{"formula": "hexagonal BiVSe4", "sg": "P-6m2", "xc": "r2SCAN+rVV10", "net magnetic moment μ [μB/atom]": 0.17}
{"formula": "orthorhombic Mn2Fe3", "sg": "Fmmm", "case": "-3.6% biaxial strain in the (001) plane, other dimensions held", "xc": "optB88-vdW", "net magnetic moment μ [μB/atom]": 1.43}
{"formula": "tetragonal perovskite SrRuO3", "sg": "I4/mcm", "xc": "PW91", "net magnetic moment μ [μB/atom]": 0.36, "lab value": "SrRuO3 (orthorhombic): saturation moment per atom = 0.28 μB (low temperature)"}
{"formula": "rhombohedral MnNiTi2O6", "sg": "R3", "xc": "PBEsol", "net magnetic moment μ [μB/atom]": 0.30}
{"formula": "cubic CoTi", "sg": "Pm-3m", "case": "on the lattice of CoAl", "xc": "r2SCAN", "remark": "doubtful", "net magnetic moment μ [μB/atom]": 0.44}
{"formula": "MnS2", "sg": "Pa-3", "case": "-0.75% uniaxial strain along [111]", "xc": "HSE06", "net magnetic moment μ [μB/atom]": 0.33}
{"formula": "C15 NbCo2", "case": "+3% biaxial strain in the (001) plane", "xc": "PBE", "remark": "doubtful", "net magnetic moment μ [μB/atom]": 0.20}
{"formula": "orthorhombic Ti4V4CN7", "sg": "Amm2", "xc": "PBEsol", "remark": "doubtful", "net magnetic moment μ [μB/atom]": 0.10}